DFT results

Task: estimate the HSE12s result for the (1 0 0) facet of Pt2NiCu3 (space group C2/m) (11.7 Å film) (remark: doubtful: it includes the strain energy of another functional's geometry).
Answer: E_surf 1.8 J/m^2

Task: estimate the SevenNet-0 (machine-learned potential) result for the (1 1 0) facet of Pt2Ni3Al5 (space group P4/mmm) (4.2 Å film).
Answer: E_surf 1.4 J/m^2

Task: estimate the HSE result for the (11-20) facet of Mg4RhPd2Au (space group R-3m) (6.7 Å film) (remark: doubtful: it includes the strain energy of another functional's geometry).
Answer: E_surf 1.2 J/m^2

Task: estimate the GGA-PBEsol result for the (100) surface of SrRuSn3 (space group I4mm) (9.6 Å film).
Answer: E_surf 0.8 J/m^2

Task: estimate the MACE-MPA-0+D3(BJ) (machine-learned potential) result for the (1 1 0) facet of K2Li2SnTe4 (space group Fmm2) (8.6 Å film).
Answer: E_surf 0.3 J/m^2

Task: estimate the vdW-DF-C09 result for the (0001) facet of Y4Ir2Pd (space group R-3m) (15.6 Å film) (remark: doubtful: it includes the strain energy of another functional's geometry).
Answer: E_surf 1.3 J/m^2

Task: estimate the r2SCAN+SOC result for the (010) surface of BaCu2Ga5 (space group Immm) (7.1 Å film) (remark: doubtful: it includes the strain energy of another functional's geometry).
Answer: E_surf 1.0 J/m^2

Q: What does r2SCAN+SOC give for the (0 1 0) facet of ScCuGa2 (space group Cmcm) (9.6 Å film) (remark: doubtful: it includes the strain energy of another functional's geometry)?
A: The E_surf is 1.2 J/m^2.